DFT results

Task: estimate the scalar-relativistic r2SCAN result for an isolated neutral Ar–Tc atom pair (lowest electronic state found, spin-unrestricted).
Answer: total spin squared ⟨S²⟩ at an interatomic distance of 2 Å 8.77, total spin squared ⟨S²⟩ at an interatomic distance of 2.2 Å 8.77, total spin squared ⟨S²⟩ at an interatomic distance of 2.4 Å 8.77, total spin squared ⟨S²⟩ at an interatomic distance of 2.6 Å 8.77, total spin squared ⟨S²⟩ at an interatomic distance of 2.8 Å 8.76 and total spin squared ⟨S²⟩ at an interatomic distance of 3 Å 8.76

Task: estimate the scalar-relativistic r2SCAN result for a system of two uncharged Tc atoms in free space (lowest electronic state found, spin-unrestricted).
Answer: total spin squared ⟨S²⟩ at an interatomic distance of 0.3 Å 2.01, total spin squared ⟨S²⟩ at an interatomic distance of 0.35 Å 2.01, total spin squared ⟨S²⟩ at an interatomic distance of 0.4 Å 2.40, total spin squared ⟨S²⟩ at an interatomic distance of 0.45 Å 1.00, total spin squared ⟨S²⟩ at an interatomic distance of 0.5 Å 2.02 and total spin squared ⟨S²⟩ at an interatomic distance of 0.6 Å 6.00

Q: What does scalar-relativistic r2SCAN give for an isolated neutral Mo–Ta atom pair (lowest electronic state found, spin-unrestricted)?
A: The total spin squared ⟨S²⟩ at an interatomic distance of 0.35 Å is 0.77, the total spin squared ⟨S²⟩ at an interatomic distance of 0.4 Å is 3.76, the total spin squared ⟨S²⟩ at an interatomic distance of 0.45 Å is 0.75, the total spin squared ⟨S²⟩ at an interatomic distance of 0.5 Å is 0.75, the total spin squared ⟨S²⟩ at an interatomic distance of 0.6 Å is 0.75 and the total spin squared ⟨S²⟩ at an interatomic distance of 0.7 Å is 0.75.

Q: What does scalar-relativistic r2SCAN give for an isolated neutral Rh–La atom pair (lowest electronic state found, spin-unrestricted)?
A: The total spin squared ⟨S²⟩ at an interatomic distance of 1.4 Å is 0.04, the total spin squared ⟨S²⟩ at an interatomic distance of 1.5 Å is 0.17, the total spin squared ⟨S²⟩ at an interatomic distance of 1.6 Å is 0.24, the total spin squared ⟨S²⟩ at an interatomic distance of 1.8 Å is 0.24 and the total spin squared ⟨S²⟩ at an interatomic distance of 2 Å is 0.11.

Task: estimate the scalar-relativistic r2SCAN result for an isolated neutral N–Mo atom pair (lowest electronic state found, spin-unrestricted).
Answer: total spin squared ⟨S²⟩ at an interatomic distance of 1 Å 3.76, total spin squared ⟨S²⟩ at an interatomic distance of 1.1 Å 3.76, total spin squared ⟨S²⟩ at an interatomic distance of 1.2 Å 3.76, total spin squared ⟨S²⟩ at an interatomic distance of 1.3 Å 3.76, total spin squared ⟨S²⟩ at an interatomic distance of 1.4 Å 3.77 and total spin squared ⟨S²⟩ at an interatomic distance of 1.5 Å 3.79

Task: estimate the scalar-relativistic r2SCAN result for an isolated neutral Cr–As atom pair (lowest electronic state found, spin-unrestricted).
Answer: total spin squared ⟨S²⟩ at an interatomic distance of 2 Å 4.71 and total spin squared ⟨S²⟩ at an interatomic distance of 2.2 Å 5.14

Q: What does scalar-relativistic r2SCAN give for an isolated neutral Na–Ar atom pair (lowest electronic state found, spin-unrestricted)?
A: The total spin squared ⟨S²⟩ at an interatomic distance of 1.5 Å is 0.75, the total spin squared ⟨S²⟩ at an interatomic distance of 1.6 Å is 0.75, the total spin squared ⟨S²⟩ at an interatomic distance of 1.8 Å is 0.75, the total spin squared ⟨S²⟩ at an interatomic distance of 2 Å is 0.75, the total spin squared ⟨S²⟩ at an interatomic distance of 2.2 Å is 0.75 and the total spin squared ⟨S²⟩ at an interatomic distance of 2.4 Å is 0.75.

Q: What does scalar-relativistic r2SCAN give for an isolated neutral N–Cd atom pair (lowest electronic state found, spin-unrestricted)?
A: The total spin squared ⟨S²⟩ at an interatomic distance of 1 Å is 0.75, the total spin squared ⟨S²⟩ at an interatomic distance of 1.1 Å is 0.75, the total spin squared ⟨S²⟩ at an interatomic distance of 1.2 Å is 0.75, the total spin squared ⟨S²⟩ at an interatomic distance of 1.3 Å is 0.76, the total spin squared ⟨S²⟩ at an interatomic distance of 1.4 Å is 0.76 and the total spin squared ⟨S²⟩ at an interatomic distance of 1.5 Å is 0.77.

Q: What does scalar-relativistic r2SCAN give for an isolated pair of neutral H and Au atoms (lowest electronic state found, spin-unrestricted)?
A: The total spin squared ⟨S²⟩ at an interatomic distance of 0.7 Å is 0.00, the total spin squared ⟨S²⟩ at an interatomic distance of 0.8 Å is 0.00, the total spin squared ⟨S²⟩ at an interatomic distance of 0.9 Å is 0.00, the total spin squared ⟨S²⟩ at an interatomic distance of 1 Å is 0.00, the total spin squared ⟨S²⟩ at an interatomic distance of 1.1 Å is 0.00 and the total spin squared ⟨S²⟩ at an interatomic distance of 1.2 Å is 0.00.

Task: estimate the scalar-relativistic r2SCAN result for an isolated neutral Si–Ta atom pair (lowest electronic state found, spin-unrestricted).
Answer: total spin squared ⟨S²⟩ at an interatomic distance of 0.6 Å 0.76, total spin squared ⟨S²⟩ at an interatomic distance of 0.7 Å 0.76, total spin squared ⟨S²⟩ at an interatomic distance of 0.8 Å 0.76, total spin squared ⟨S²⟩ at an interatomic distance of 0.9 Å 0.76, total spin squared ⟨S²⟩ at an interatomic distance of 1 Å 3.76 and total spin squared ⟨S²⟩ at an interatomic distance of 1.1 Å 3.76

Task: estimate the scalar-relativistic r2SCAN result for an isolated neutral Al–Os atom pair (lowest electronic state found, spin-unrestricted).
Answer: total spin squared ⟨S²⟩ at an interatomic distance of 0.25 Å 0.75, total spin squared ⟨S²⟩ at an interatomic distance of 0.3 Å 0.75, total spin squared ⟨S²⟩ at an interatomic distance of 0.35 Å 0.76, total spin squared ⟨S²⟩ at an interatomic distance of 0.4 Å 0.76, total spin squared ⟨S²⟩ at an interatomic distance of 0.45 Å 0.76 and total spin squared ⟨S²⟩ at an interatomic distance of 0.5 Å 0.76

Task: estimate the scalar-relativistic r2SCAN result for an isolated pair of neutral Ti and Hg atoms (lowest electronic state found, spin-unrestricted).
Answer: total spin squared ⟨S²⟩ at an interatomic distance of 0.3 Å 2.01, total spin squared ⟨S²⟩ at an interatomic distance of 0.35 Å 2.01, total spin squared ⟨S²⟩ at an interatomic distance of 0.4 Å 2.01, total spin squared ⟨S²⟩ at an interatomic distance of 0.45 Å 2.01, total spin squared ⟨S²⟩ at an interatomic distance of 0.5 Å 2.02 and total spin squared ⟨S²⟩ at an interatomic distance of 0.6 Å 6.01